Computed values

According to B3LYP-D4/C-PCM with no outer waters, [Mo(C4H4O6)(H2O)3]⁺ dissolved in water (octahedral, quartet, ligand bound by 1 alcohol OH and 2 carboxyl O, protonated at alcohol O and coordinated alcohol O; ligand, in any protonation state: L-tartrate) has a min. Mo–O bond length (ligand carboxyl O) of 2.062 Å, a longest Mo–O(carboxyl) bond length of 2.072 Å, an interatomic distance between Mo and the ligand's alcohol OH of 2.143 Å, a d_min(Mo–OH2) of 2.149 Å and a d_max(Mo–OH2) of 2.175 Å.